{"compound": "tetragonal indium(I) bromide", "space_group": "I4_1/amd", "method": "r2SCAN+rVV10, averaged at 300 K", "mean hole mass [mₑ]": 0.38}
{"compound": "monoclinic Ge4I2Te3", "space_group": "Cm", "method": "r2SCAN, averaged at 300 K", "mean hole mass [mₑ]": 0.30}
{"compound": "CaCd2P2", "space_group": "P-3m1", "method": "r2SCAN, averaged at 300 K", "mean hole mass [mₑ]": 0.48}
{"compound": "schafarzikite-type MnO4Sb2", "method": "r2SCAN, averaged at 300 K", "mean hole mass [mₑ]": 5.10}
{"compound": "tetragonal barium strontium gold oxide BaSr4Au2O8", "space_group": "I4/mmm", "method": "r2SCAN, averaged at 300 K", "mean hole mass [mₑ]": 1.70}
{"compound": "orthorhombic ClHgI", "space_group": "Pmmn", "method": "r2SCAN+D4, averaged at 300 K", "mean hole mass [mₑ]": 1.27}
{"compound": "half-Heusler AsIrZr", "method": "r2SCAN+rVV10, averaged at 300 K", "mean hole mass [mₑ]": 0.50}
{"compound": "tetragonal cadmium indium gallium telluride CdInGaTe4", "space_group": "I-4", "method": "r2SCAN+rVV10, averaged at 300 K", "mean hole mass [mₑ]": 0.47}
{"compound": "rhombohedral HKSe", "space_group": "R3m", "method": "r2SCAN+rVV10, without spin-orbit coupling, averaged at 300 K", "mean hole mass [mₑ]": 1.55}
{"compound": "SrSnS2", "space_group": "Pm", "method": "r2SCAN, averaged at 300 K", "mean hole mass [mₑ]": 0.25}
{"compound": "tetragonal silver zinc tin sulfide", "space_group": "I-42m", "method": "r2SCAN+rVV10, averaged at 300 K", "mean hole mass [mₑ]": 0.86}
{"compound": "triclinic tin(II) thiocyanate", "space_group": "P-1", "method": "r2SCAN+rVV10, averaged at 300 K", "mean hole mass [mₑ]": 1.08}
{"compound": "hexagonal lithium barium copper arsenide LiBa2CuAs2", "space_group": "P-6m2", "method": "r2SCAN, averaged at 300 K", "mean hole mass [mₑ]": 0.37}
{"compound": "LiSbO3", "space_group": "Pnna", "method": "r2SCAN, averaged at 300 K", "mean hole mass [mₑ]": 2.58}
{"compound": "Zr2Ni2InSb", "space_group": "P-4m2", "method": "r2SCAN+rVV10, averaged at 300 K", "mean hole mass [mₑ]": 0.25}
{"compound": "orthorhombic platinum(II) bromide", "space_group": "Pnnm", "method": "r2SCAN+D4, averaged at 300 K", "mean hole mass [mₑ]": 1.86}